When orthorhombic GaMn (space group Pmma, #51) is calculated with DFT (r2SCAN), the shear modulus of elasticity is 32 GPa and the elastic modulus is 85 GPa. When cubic Re2Ti2SrBa3O12 (space group Pn-3m, #224) is calculated with DFT (r2SCAN), the shear modulus of elasticity is 109 GPa and the elastic modulus is 273 GPa. When CrGe2 (space group Pnma) is calculated with DFT (r2SCAN), the shear modulus of elasticity is 77 GPa and the elastic modulus is 174 GPa. We ran DFT (r2SCAN) on trigonal Th3ScP2O3N (space group P3m1, #156) and found that its shear modulus of elasticity is 77 GPa and its elastic modulus is 194 GPa. We ran DFT (r2SCAN) on Sc2Fe3Co (space group P63/mmc) and found that its shear modulus of elasticity is 73 GPa and its elastic modulus is 183 GPa. We ran DFT (r2SCAN) on Li3Mn8Ga5 (space group Pm-3m) and found that its shear modulus of elasticity is 43 GPa and its elastic modulus is 106 GPa. We ran r²SCAN+U on rhombohedral Rh7Mn9Li6O32 (space group R-3m, #166) and found that its shear modulus of elasticity is 63 GPa and its elastic modulus is 161 GPa. When triclinic Mo6In5Fe4NaO32 (space group P1, #1) is calculated with r²SCAN+U, the shear modulus of elasticity is 40 GPa and the elastic modulus is 108 GPa. We ran r²SCAN+rVV10 on Sb2B4O5F8 (space group P1) and found that its shear modulus of elasticity is 13 GPa and its elastic modulus is 33 GPa. We ran DFT (r2SCAN) on orthorhombic Fe2TbSiC (space group Cmcm, #63) and found that its shear modulus of elasticity is 84 GPa and its elastic modulus is 211 GPa. When cubic RuVAs (space group F-43m, #216) is calculated with DFT (r2SCAN), the shear modulus of elasticity is 63 GPa and the elastic modulus is 170 GPa. When rhombohedral Rh3La2Ge (space group R-3m, #166) is calculated with DFT (PBEsol), the shear modulus of elasticity is 36 GPa and the elastic modulus is 101 GPa.